## D022 TiAl3 (space group I4/mmm)
G0W0 from r2SCAN results
G0W0 electron lifetime at 2 eV: 7.1 fs
G0W0 electron inelastic mean free path at 2 eV: 2.0 nm
G0W0 electron inelastic mean free path at 5 eV: 1.2 nm
G0W0 quasiparticle lifetime of holes 2 eV below the Fermi level: 5.3 fs
G0W0 hole inelastic mean free path at 2 eV: 4.3 nm

## Pd3Zn (space group P4/mmm, #123)
r2SCAN, from the optical spectrum results
conduction-electron plasma energy: 5.95 eV

## Ag2Ta4O11 (space group R-3c, #167)
r2SCAN results
modulus of rigidity: 46 GPa
elastic modulus: 128 GPa

## In3AlO6 (space group R-3, #148)
PBEsol, with HSE06's band energies results
weighted electron mobility μ(m*_DOS/me)^(3/2): 51 cm2/V·s
product of the hole mobility and the 3/2 power of the relative DOS effective mass: 120 cm2/V·s
basal-plane hole mobility (tetragonal, trigonal or hexagonal crystal): 3 cm2/V·s
electron mobility along the c axis of a tetragonal, trigonal or hexagonal crystal: 370 cm2/V·s
ambipolar mobility: 5.8 cm2/V·s

## SrCaCu(PO4)2 (space group P-1, #2), (01-1) face
r2SCAN+U results
γ_surf: 0.57 J/m2

## Ca2Ti3O8 (space group C2/m, #12), temperature: 300, mass of: Ti, mass: 118.7
Boltzmann equation in r2SCAN, with Ti's mass set to 118.7 results
directionally averaged κL at room temperature from the r2SCAN phonon BTE with one element's mass altered: 2.71 W/(m K)
phonon thermal conductivity κph in the highest-κ direction at room temperature, from the Boltzmann equation with r2SCAN and a modified mass for one element: 3.21 W/(m K)
κ_lat along the lowest-conductivity axis (T = 300 K, BTE, r²SCAN, mass of one atomic species changed): 2.29 W/(m K)
ratio of maximum to minimum directional lattice thermal conductivity at room temperature from the Boltzmann transport equation with r2SCAN and an altered atomic mass for one element: 1.40
mean phonon thermal conductivity of the isotopically pure crystal at room temperature from the Boltzmann transport equation in r2SCAN, with the mass of one element altered: 2.72 W/(m K)
average frequency-normalised phonon broadening at room temperature from Boltzmann transport in r2SCAN with a modified mass for one element: 6.19 %

## double perovskite Gd2ZnTiO6
r2SCAN results
frequency of the softest optical mode at the Brillouin-zone center: 79 1/cm

## SrSn2O3 (space group Pnma)
HSE06+D3 results
V/N: 18.7 Å³/atom